Computed values

At the GGA-PBEsol level, B2NP [P3m1, #156] (-1% uniaxial strain parallel to [1-100]) shows an energy relative to the unstrained structure of 1.276 meV per atom and an applied uniaxial stress (σ > 0 for tension) of -4.659 GPa.

According to MACE-MPA-0 (machine-learned potential), manganese gallium nitride [P4/mmm, #123] ((001) in-plane biaxial strain of +3%, no out-of-plane cell relaxation) (remark: not the ground state) has an energy relative to the unstrained structure of 17.58 meV per atom and a half-trace of the in-plane stress tensor (compression negative) of 7.970 GPa.

At the PET-OMat-S (machine-learned potential) level, Ni5AuZn6 [Pmmm] (+1% uniaxial strain along [100], other dimensions held) shows an energy relative to the unstrained structure of 0.652 meV per atom and an applied uniaxial stress (σ > 0 for tension) of 1.635 GPa.

At the PET-OMAD-S (machine-learned potential) level, K2SbNbO6 [P4/mmm, #123] (-0.8% (001) biaxial strain) shows an energy relative to the unstrained structure of 2.094 meV per atom and a half-trace of the in-plane stress tensor (compression negative) of -3.382 GPa.

At the MACE-MPA-0 (machine-learned potential) level, Ag3Cu3Sn2 [Pmm2] (-0.5% biaxial strain in the (001) plane) shows an energy relative to the unstrained structure of 0.225 meV per atom and a half-trace of the in-plane stress tensor (compression negative) of -0.425 GPa.

According to GGA-PBEsol, Pt4Pd3NiSi8 (platinum palladium nickel silicide) [Pm, #6] (+2% (001) biaxial strain) (remark: doubtful) has an energy relative to the unstrained structure of 10.27 meV per atom.

At the GFN1-xTB (tight binding) level, 2H-WSe2 [P63/mmc] (+1.6% biaxial strain in the (0001) plane) shows an energy relative to the unstrained structure of 5.935 meV per atom and a half-trace of the in-plane stress tensor (compression negative) of 3.053 GPa.

At the GGA-PBEsol level, MgCdTe2 [P-4m2] (-0.8% uniaxial strain along [001]) shows an energy relative to the unstrained structure of 0.141 meV per atom and an applied uniaxial stress (σ > 0 for tension) of -0.169 GPa.

According to MACE-MPA-0 (machine-learned potential), In3N2P [Cm] (+3.6% shear strain between [001] and [010]) has an energy relative to the unstrained structure of 2.149 meV per atom and a shear stress τ of 1.019 GPa.

At the MACE-MPA-0 (machine-learned potential) level, TiWO5 (titanium tungsten oxide) [Pmn21, #31] (shear strain of +0.75% between the [010] and [100] directions) shows an energy relative to the unstrained structure of 0.147 meV per atom and a shear stress τ of 0.463 GPa.

At the MACE-MPA-0 (machine-learned potential) level, intermetallic PdNi2 [Immm, #71] (+1.5% uniaxial strain parallel to [001]) shows an energy relative to the unstrained structure of 1.181 meV per atom and an applied uniaxial stress (σ > 0 for tension) of 1.923 GPa.

According to r²SCAN, K2PdCl4 [P4/mmm] (+1.5% biaxial strain in the (001) plane, other dimensions held) has an energy relative to the unstrained structure of 0.984 meV per atom and a half-trace of the in-plane stress tensor (compression negative) of 0.533 GPa.

According to PET-OMat-S (machine-learned potential), Hf2CrN3 (hafnium chromium nitride) [P-3m1, #164] (+1.5% (0001) biaxial strain) has an energy relative to the unstrained structure of 6.283 meV per atom and a half-trace of the in-plane stress tensor (compression negative) of 6.063 GPa.

According to GFN1-xTB (tight binding), Ga4PAs3 [R3m, #160] ((0001) in-plane biaxial strain of +1%, no out-of-plane cell relaxation) has an energy relative to the unstrained structure of 2.081 meV per atom and a half-trace of the in-plane stress tensor (compression negative) of 1.375 GPa.

At the MACE-MPA-0 (machine-learned potential) level, MgZnO2 [P3m1] (-2% biaxial strain in the (0001) plane) shows an energy relative to the unstrained structure of 6.722 meV per atom and a half-trace of the in-plane stress tensor (compression negative) of -4.529 GPa.

According to GFN1-xTB (tight binding), Al4PSbAs2 [I-4, #82] (+2.4% (001) biaxial strain) has an energy relative to the unstrained structure of 5.792 meV per atom and a half-trace of the in-plane stress tensor (compression negative) of 1.663 GPa.